DFT (LDA) run on tungsten (W) in P6/mmm, no. 191 (remark: without LO-TO splitting) finished: maximum zone-center phonon frequency (no LO-TO splitting) = 179 1/cm
hybrid DFT (HSE06) run on MgPd5 in Cmmm, no. 65, P = 1.5 GPa finished: D(E) averaged from about 0.2 eV below to about 0.2 eV above EF = 0.588 states/eV per atom
DFT (r2SCAN) run on Be2HgZn3Te6 in P3m1 finished: electron effective mass = 0.14 m0
DFT (r2SCAN) run on AlInO8W2 in P-3m1, no. 164 finished: volume = 16.4 Å3/atom
DFT-PBEsol run on Al2Au2LaZn in P-3m1, no. 164 finished: electron-phonon resistivity at 300 K = 37.4 μΩ cm
DFT (LDA) run on TaWNb2P4 in Fmm2 finished: heat of formation = -0.94 eV atom⁻¹
vdW-DF2 run on ordered Sr0.5Ca0.5Br in R-3m, no. 166 finished: volume = 42.8 Å3/atom
DFT (r2SCAN) run on KHfF5 in Immm (remark: doubtful) finished: electron effective mass = 2.55 m0
DFT (LDA) run on F6InNa2Tl in R3, no. 146 finished: computed Eg = 3.78 eV
r²SCAN+rVV10 run on AlNiP in I4/mmm, no. 139 finished: D(E) averaged from about 0.2 eV below to about 0.2 eV above EF = 0.385 states/eV per atom
DFT (LDA) run on Ca5MgSSe5 in Cm, no. 8 (remark: doubtful) finished: electron effective mass = 0.36 m0
DFT (r2SCAN) run on Hf2WGa3 in R-3m finished: volume = 17.0 Å3/atom